Task: estimate the DFT (r2SCAN) result for the Au5 Ni1 (100) surface (C2/m, No. 12) (8.7-Å-thick slab).
Answer: density of electronic states g(E) within roughly 0.2 eV on either side of the Fermi level 0.560 states/eV per atom

Task: estimate the BEEF-vdW result for a (101) film of LaY2Sc2 (about 12 Å thick (on the ordered crystal's own axes)).
Answer: density of electronic states g(E) within roughly 0.2 eV on either side of the Fermi level 1.636 states/eV per atom

Task: estimate the r2SCAN+D3(BJ) result for the (001) surface of CaGa2Sn (Pnma) (11.3 Å film) (remark: doubtful).
Answer: density of electronic states g(E) within roughly 0.2 eV on either side of the Fermi level 0.373 states/eV per atom

Task: estimate the SCAN+rVV10 result for the Ba3 Ca1 Mg1 (001) surface (Cmcm, No. 63) (9.3-Å-thick slab).
Answer: density of electronic states g(E) within roughly 0.2 eV on either side of the Fermi level 1.543 states/eV per atom

Task: estimate the DFT-PBEsol result for the Ga2 In2 La3 (001) surface (C2/m, No. 12) (7.8-Å-thick slab).
Answer: density of electronic states g(E) within roughly 0.2 eV on either side of the Fermi level 1.108 states/eV per atom

Task: estimate the hybrid DFT (HSE06) result for the (101) surface of Ni4Cu5 (I4/mmm) (9.5 Å film) (remark: doubtful: the cells may be in different spin or electronic states, so their differences needn't come from the stated change).
Answer: density of electronic states g(E) within roughly 0.2 eV on either side of the Fermi level 0.237 states/eV per atom, spin polarisation of the electronic states near the Fermi level 6.21 % and largest local magnetic moment (spin contribution) 0.939 Bohr magnetons

Q: What does DFT (r2SCAN) give for the N1 S1 Zr4 (110) surface (I41md, No. 109) (8.4-Å-thick slab)?
A: The density of electronic states g(E) within roughly 0.2 eV on either side of the Fermi level is 0.892 states/eV per atom.

Task: estimate the v2-sregTM result for the Ag1 Sc4 Zn1 (110) surface (P4/mmm, No. 123) (9.2-Å-thick slab).
Answer: density of electronic states g(E) within roughly 0.2 eV on either side of the Fermi level 1.374 states/eV per atom